[transition-state theory on PBEsol with r²SCAN+rVV10's prefactor] single Pd adatom at a close-packed step on vicinal Cu(100) (remark: the same calculation in r2SCAN+rVV10 missed its lab check on barriers): terrace hopping rate per path at 25 °C = 0.44 s⁻¹, terrace hopping rate per path at 100 °C = 170 s⁻¹, terrace hopping rate per path at 250 °C = 150000 s⁻¹, terrace hopping rate per path at 400 °C = 6.2e+06 s⁻¹
[transition-state theory on RPBE with PBEsol's prefactor] single tin adatom at an A-type step, with its square microfacet, on Pd(111) (remark: the same calculation in r2SCAN+rVV10 missed its lab check on barriers; the slab's magnetism may be an artefact): terrace hopping rate per path at 25 °C = 2.3e+10 s⁻¹, terrace hopping rate per path at 100 °C = 5.5e+10 s⁻¹
[transition-state theory on RPBE with r²SCAN+rVV10's prefactor] Au/Zn(0001) (single adatom, B step, triangular microfacet) (remark: the same calculation in r2SCAN+rVV10 missed its lab check on barriers; the adatom is metastable, as it's lower once it enters or rearranges the surface; only a scale, as the barrier is under 3 kT): terrace hopping rate per path at 25 °C = 7.5e+10 s⁻¹, terrace hopping rate per path at 100 °C = 1.3e+11 s⁻¹, terrace hopping rate per path at 250 °C = 2.5e+11 s⁻¹, terrace hopping rate per path at 400 °C = 3.7e+11 s⁻¹
[transition-state theory on PBEsol] Ti/Rh(111) (single adatom, B step, triangular microfacet) (remark: the same calculation in r2SCAN+rVV10 missed its lab check on barriers): terrace hopping rate per path at 25 °C = 2.9e+07 s⁻¹, terrace hopping rate per path at 100 °C = 2.9e+08 s⁻¹, terrace hopping rate per path at 250 °C = 4.1e+09 s⁻¹, terrace hopping rate per path at 400 °C = 1.8e+10 s⁻¹
[transition-state theory on r²SCAN+rVV10] a single Zn adatom at an A step (with a square microfacet) of Au(111) (remark: this method missed its lab check on barriers): terrace hopping rate per path at 25 °C = 1.9e+10 s⁻¹, terrace hopping rate per path at 100 °C = 4.7e+10 s⁻¹
[transition-state theory on PBEsol] a single W adatom at a B step (with a triangular microfacet) of Ru(0001) (remark: the same calculation in r2SCAN+rVV10 missed its lab check on barriers; the adatom is metastable, as it's lower once it enters or rearranges the surface): terrace hopping rate per path at 25 °C = 77 s⁻¹, terrace hopping rate per path at 100 °C = 9900 s⁻¹, terrace hopping rate per path at 250 °C = 2.5e+06 s⁻¹, terrace hopping rate per path at 400 °C = 5.4e+07 s⁻¹
[transition-state theory on r²SCAN+rVV10 with RPBE's prefactor] a single Sn adatom at a close-packed step of fcc Co(100) (remark: this method missed its lab check on barriers): terrace hopping rate per path at 25 °C = 88000 s⁻¹, terrace hopping rate per path at 100 °C = 2.6e+06 s⁻¹, terrace hopping rate per path at 250 °C = 1.3e+08 s⁻¹, terrace hopping rate per path at 400 °C = 1.1e+09 s⁻¹
[transition-state theory on RPBE with PBEsol's prefactor] single In adatom at a close-packed step on vicinal Nb(110) (remark: the same calculation in r2SCAN+rVV10 missed its lab check on barriers; the slab's magnetism may be an artefact; only a scale, as the barrier is under 3 kT): terrace hopping rate per path at 25 °C = 9.5e+10 s⁻¹, terrace hopping rate per path at 100 °C = 1.6e+11 s⁻¹, terrace hopping rate per path at 250 °C = 2.8e+11 s⁻¹, terrace hopping rate per path at 400 °C = 3.8e+11 s⁻¹
[transition-state theory on RPBE with PBEsol's prefactor] single Nb adatom at a close-packed step on vicinal V(110) (remark: the same calculation in r2SCAN+rVV10 missed its lab check on barriers; only a scale, as the barrier is under 3 kT): terrace hopping rate per path at 400 °C = 1.6e+11 s⁻¹
[transition-state theory on r²SCAN+rVV10] a single Mo adatom at an A step (with a square microfacet) of Ag(111) (remark: this method missed its lab check on barriers; the adatom is metastable, as it's lower once it enters or rearranges the surface; only a scale, as the barrier is under 3 kT): terrace hopping rate per path at 25 °C = 1.7e+11 s⁻¹, terrace hopping rate per path at 100 °C = 2.5e+11 s⁻¹, terrace hopping rate per path at 250 °C = 3.8e+11 s⁻¹, terrace hopping rate per path at 400 °C = 4.9e+11 s⁻¹
[transition-state theory on RPBE with PBEsol's prefactor] Fe/Ti(0001) (single adatom, B step, triangular microfacet) (remark: the same calculation in r2SCAN+rVV10 missed its lab check on barriers; the adatom is metastable, as it's lower once it enters or rearranges the surface; functionals disagree on its spin; only a scale, as the barrier is under 3 kT): terrace hopping rate per path at 400 °C = 2.3e+11 s⁻¹
[transition-state theory on r²SCAN+rVV10] single Al adatom at a B-type step on Al(111) with Zn in every other edge site (remark: this method missed its lab check on barriers; the adatom is metastable, as it's lower once it enters or rearranges the surface; the added element's arrangement is assumed): terrace hopping rate per path at 25 °C = 3.9e+10 s⁻¹, terrace hopping rate per path at 100 °C = 9.5e+10 s⁻¹
[transition-state theory on r²SCAN+rVV10 with PBEsol's prefactor] single W adatom at a close-packed step on vicinal Ta(110) (remark: this method missed its lab check on barriers; the program warned about an electronic state; the slab's magnetism may be an artefact): terrace hopping rate per path at 25 °C = 0.52 s⁻¹, terrace hopping rate per path at 100 °C = 170 s⁻¹, terrace hopping rate per path at 250 °C = 130000 s⁻¹, terrace hopping rate per path at 400 °C = 5.2e+06 s⁻¹
[transition-state theory on RPBE with PBEsol's prefactor] single zinc adatom at an A-type step, with its square microfacet, on Hf(0001) (remark: the same calculation in r2SCAN+rVV10 missed its lab check on barriers; the slab's magnetism may be an artefact): terrace hopping rate per path at 25 °C = 1.3e+10 s⁻¹, terrace hopping rate per path at 100 °C = 3.6e+10 s⁻¹
[transition-state theory on RPBE with r²SCAN+rVV10's prefactor] W/Re(0001) (single adatom, B step, triangular microfacet) (remark: the same calculation in r2SCAN+rVV10 missed its lab check on barriers): terrace hopping rate per path at 25 °C = 880000 s⁻¹, terrace hopping rate per path at 100 °C = 1.7e+07 s⁻¹, terrace hopping rate per path at 250 °C = 4.9e+08 s⁻¹, terrace hopping rate per path at 400 °C = 3.2e+09 s⁻¹
[transition-state theory on r²SCAN+rVV10 with PBEsol's prefactor] single tin adatom at an A-type step, with its square microfacet, on Pt(111) (remark: this method missed its lab check on barriers; the slab's magnetism may be an artefact): terrace hopping rate per path at 25 °C = 6.9e+08 s⁻¹, terrace hopping rate per path at 100 °C = 3.3e+09 s⁻¹, terrace hopping rate per path at 250 °C = 2e+10 s⁻¹, terrace hopping rate per path at 400 °C = 5.4e+10 s⁻¹